Computed values

Compound, Symmetry, System, Functional, Result
SnSb3, No. 166, -, WC, D(E) averaged from about 0.2 eV below to about 0.2 eV above EF 0.318 states/eV per atom
UBa2Na2O2S4, No. 2, +3% biaxial strain in the (001) plane, PET-OMat-S (machine-learned potential), strain energy 7.358 meV/atom; mean biaxial stress (tension positive) 1.587 GPa
YPtP, P-6m2, -, vdW-DF2, V/N 21 Å3/atom
LuPo, No. 194, -, TM, D(E) averaged from about 0.2 eV below to about 0.2 eV above EF 0.711 states/eV per atom